First-principles data

1. MnCo2Al (Fm-3m), Ir substituting for Co, 1 in 16: DFT-PBEsol substitution energy -0.34 eV
2. MgZnAl4O8 (R3m), F substituting for O (next to 2 Al, 1 Mg and 1 Zn), 1 in 16: hybrid DFT (HSE06) (remark: doubtful: it includes the strain energy of another functional's geometry) substitution energy 2.66 eV
3. tetragonal Cd₇S₅Se₂ (#119), Br_Se defect, 1 in 4: DFT (LDA) (remark: doubtful: it includes the strain energy of another functional's geometry) substitution energy 0.35 eV
4. Ta2MoSi2 (P4/mbm), Ge substituting for Si, 1 in 12: r²SCAN-L (remark: doubtful: it includes the strain energy of another functional's geometry) substitution energy 0.78 eV
5. InGa2P3 (Pmn21), C substituting for P (next to 1 Ga and 3 In), 1 in 12: PET-MAD-S 1.6 (machine-learned potential) substitution energy 2.60 eV
6. beta-bismuth niobate, Gd_Bi defect (6-fold site), 1 in 4: DFT-PBEsol substitution energy -5.86 eV
7. monoclinic ordered Cd₀.₃₇₅Zn₀.₆₂₅S₀.₆₂₅Se₀.₃₇₅ (#6), I_Se defect (next to 3 Cd and 1 Zn), 1 in 6: hybrid DFT (HSE06) (remark: doubtful: it includes the strain energy of another functional's geometry) substitution energy 2.09 eV
8. WRh3 (P63/mmc), Cu substituting for W, 1 in 6: DFT (r2SCAN) substitution energy 1.21 eV
9. stannite-type CZTSe, Sb_Sn defect, 1 in 4: optPBE-vdW substitution energy 0.94 eV
10. trigonal ordered Mg₀.₃₇₅Cd₀.₁₂₅Zn₀.₅S (#156), Ag_Mg defect (site 1 of 3), 1 in 9: SOGGA (remark: doubtful: it includes the strain energy of another functional's geometry) substitution energy 3.61 eV
11. monoclinic Cd₂Zn₄S₅Se (#6), Ga_Cd defect (next to 3 S and 1 Se), 1 in 4: DFT-PBEsol substitution energy 0.94 eV
12. trigonal Zr₆RhSb₂ (#157), In_Sb defect, 1 in 6: DFT (LDA) (remark: doubtful: it includes the strain energy of another functional's geometry) substitution energy 1.50 eV
13. hexagonal TaMoRu₃Pt₃ (#187), Fe_Ru defect, 1 in 9: hybrid DFT (HSE06) (remark: doubtful: it includes the strain energy of another functional's geometry) substitution energy 0.34 eV
14. Zr5Sn3P (P63/mcm), As substituting for P, 1 in 4: SG4 (remark: doubtful: it includes the strain energy of another functional's geometry) substitution energy 0.69 eV
15. thortveitite-type manganese pyrophosphate, Fe_Mn defect, 1 in 8: DFT-PBEsol (remark: not the ground state) substitution energy 1.32 eV
16. In2PSb (P-1), As substituting for P (6-fold site), 1 in 9: hybrid DFT (HSE06) substitution energy -0.21 eV
17. rhombohedral ordered Si₀.₅Ge₀.₅ (#146), B_Si defect (site 3 of 4), 1 in 24: hybrid DFT (HSE06) (remark: doubtful: it includes the strain energy of another functional's geometry) substitution energy 1.04 eV
18. monoclinic ordered In₀.₅Ga₀.₅S₀.₇₅Te₀.₂₅ (#6), Mg_In defect (6-fold site), 1 in 8: r²SCAN+rVV10 substitution energy -0.24 eV
19. ordered ZrS₁.₅Se₀.₅, Cl_S defect (site 1 of 3) in a sheet, 1 in 18: r²SCAN+D3(BJ)-ATM (remark: doubtful: it includes the strain energy of another functional's geometry) substitution energy -0.31 eV
20. monoclinic arsenic trioxide (As₂O₃) (#5), Ge_As defect, 1 in 12: rVV10 substitution energy 0.63 eV
21. monoclinic HfTa₅C₆ (#12), Sn_Ta defect (site 3 of 3), 1 in 15: hybrid DFT (HSE06) substitution energy 5.84 eV
22. wurtz-stannite Ag₂CdSiS₄, vanadium at the cadmium position, 1 in 4: DFT-PBEsol substitution energy 0.92 eV
23. Cr3Si-type triniobium aluminide, Co_Nb defect, 1 in 24: GAM substitution energy 0.30 eV
24. monoclinic In₆As₅Sb (#5), Hg_In defect (next to 4 As), 1 in 24: hybrid DFT (HSE06) (remark: doubtful: it includes the strain energy of another functional's geometry) substitution energy 1.54 eV